Simulation summary

We ran HSE06 on a (101̄0)-oriented WTiP₂ surface (P3̄m1, No. 164) (11.0 Å film) and found that its computed band gap is 0.00 eV.
When SnNi₆Te₂ (I4mm, No. 107) is calculated with mBEEF, the density of states within about 0.2 eV of the Fermi level is 0.610 states/eV per atom.
When the (110) surface of ZnAl (P4/mmm) (6.0 Å film) is calculated with PBEsol, the density of states within about 0.2 eV of the Fermi level is 0.454 states/eV per atom.
When the (10-10) surface of Y6FeSn2 (P-62m) (13.9 Å film) is calculated with r²SCAN, the net moment is 0.11 μB per atom.
When a Lu_Y center in scheelite-type yttrium vanadate (1 in 8) is calculated with PBEsol, the lattice constant a is 4.999 Å, the lattice constant c is 11.11 Å, the mean distance from the doped site to its 8 nearest neighbours is 2.320 Å and the change in volume per atom is -0.464 %.
We ran N12-SX on CsSiP₂O₇F (P2₁, No. 4) and found that its computed widest gap near the Fermi level is 7.558 eV and its computed gap between filled and empty levels is 7.558 eV.
When the (111) surface of Ag3ZnIn8 (Pm-3m) (11.3 Å film) is calculated with r²SCAN (remark: doubtful), the density of states within about 0.2 eV of the Fermi level is 0.425 states/eV per atom.
When a Re_Si center in zinc blende carborundum (1 in 27) is calculated with PBEsol+SOC (remark: doubtful: the moment doesn't fit the electron count, so bands are partly filled on this k-mesh), the net spin moment of the cell is 1.562 μB, the largest spin moment on one atom is 1.057 μB and the largest orbital moment on one atom, in size is 0.005 μB.
When Co₂ZrY (P4/mmm, No. 123) is calculated with r²SCAN+rVV10, the density of states within about 0.4 eV of the Fermi level is 0.469 states/eV per atom, the spin polarisation near the Fermi level is 36.48 % and the largest spin moment on one atom is 1.323 μB.
We ran r²SCAN on a (110)-oriented AgPdSc₂ surface (P4/mmm, No. 123) (11.7 Å film) (remark: doubtful: the k-mesh, or the interpolation on it, may be too coarse) and found that its density of states within about 0.2 eV of the Fermi level is 0.755 states/eV per atom.
When RhRuTi₂ (Fm3̄m, No. 225) is calculated with PBEsol, the density of states within about 0.2 eV of the Fermi level is 0.913 states/eV per atom and the mean Fermi velocity is 3.294 10⁵ m/s.
When a (101̄0)-oriented Co₃IrNb₂ surface (P6₃/mmc, No. 194) (8.2 Å film) is calculated with HSE06, the density of states within about 0.2 eV of the Fermi level is 0.655 states/eV per atom.
When the (100) surface of BaLaSi2 (Cmcm) (11.4 Å film) is calculated with r²SCAN+rVV10, the density of states within about 0.2 eV of the Fermi level is 0.681 states/eV per atom.
We ran WC on a V_P⁰ center (site 2 of 3) in Nb₄AsP₃ (Pc, No. 7) (32-atom cell, from the pure elements) (remark: doubtful: it includes the strain energy of another functional's geometry) and found that its defect formation energy is 4.76 eV.
When a neutral C interstitial in W3GaAl3Ge2 (C2) (27-atom cell) is calculated with r²SCAN+D3(BJ)+SOC, the density of states within about 0.4 eV of the Fermi level is 0.360 states/eV per atom.
When a N_O center in RuSrTeO₆ (P312, No. 149) (1 in 18) is calculated with PBEsol (remark: doubtful), the computed widest gap near the Fermi level is 0.684 eV.
We ran PBEsol on a V_P⁰ center (site 5 of 7) in Ga₄B₃P₇ (Cm, No. 8) (42-atom cell, from the pure elements) and found that its defect formation energy is 2.81 eV.
We ran sX-LDA on a (100)-oriented FrAsSe₃ surface (P2₁, No. 4) (19.8 Å film) and found that its electron affinity is 3.30 eV.
When a (110)-oriented PtMgLiSb surface (F4̄3m, No. 216) (9.1 Å film) is calculated with r²SCAN, the surface energy is 0.48 J/m².
When Zn7Al (C2/m) is calculated with r²SCAN, the lattice constant a is 5.486 Å, the lattice constant b is 5.486 Å and the lattice constant c is 8.225 Å.
We ran r²SCAN on a Sn_Sb center in Ga₂In₂As₃Sb (Fmm2, No. 42) (1 in 4) and found that its computed gap between filled and empty levels is 0.000 eV.
We ran PBEsol on a (110)-oriented AlFe₂W surface (P4/mmm, No. 123) (16.1 Å film) and found that its work function is 4.83 eV.
When a neutral C vacancy in Nb2GaC (R3m) (28-atom cell, from the pure elements) is calculated with PET-OMat-S (machine-learned potential), the defect formation energy is 2.30 eV.
We ran r²SCAN on Ni substituting for Zn (site 4 of 7) in MgZn7O8 (R3m) (1 in 21) and found that its lattice constant a is 3.227 Å, its lattice constant c is 62.88 Å, its mean distance from the doped site to its 4 nearest neighbours is 1.970 Å and its change in volume per atom is -0.069 %.
When the (11-20) surface of In3AlP4 (R-3m) (7.6 Å film) is calculated with r²SCAN+D4, the surface energy is 0.76 J/m².
When a neutral Ta vacancy in ZrTiTa2Si8 (Amm2) (36-atom cell) is calculated with r²SCAN, the mean outward shift of the defect site's first shell of neighbours is -0.116 Å and the largest shift of a host atom is 0.210 Å.
We ran PBEsol on Zn₂HgTe₃ (Imm2, No. 44) and found that its energy of formation is -0.31 eV per atom.
We ran r²SCAN on Y₃LaSi₄ (Cm, No. 8) and found that its computed band gap is 0.00 eV.
When a (010)-oriented Sn₂AuCu₂Ag surface (Cmcm, No. 63) (18.9 Å film) is calculated with HSE06, the computed band gap is 0.00 eV.
We ran PBEsol+DMFT on Ni₈PtCo₂ (C2/m, No. 12) and found that its largest lasting moment of a d shell in the paramagnet is 1.280 μB, its largest instantaneous moment of a d shell is 1.764 μB and its mass enhancement of the quasiparticles is 2.588.
When a (001)-oriented Ni₄NbP₂ surface (P4₂/mnm, No. 136) (7.0 Å film) is calculated with HSE06 (remark: doubtful: it includes the strain energy of another functional's geometry), the surface energy is 2.19 J/m².
When AgAu (P3̄m1, No. 164) is calculated with MACE-MPA-0 (machine-learned potential), the energy of formation is -0.02 eV per atom. Experiment gives Ag0.5Au0.5 (alloy, Fm-3m) a formation enthalpy of -0.95 kcal/mol (solid solution).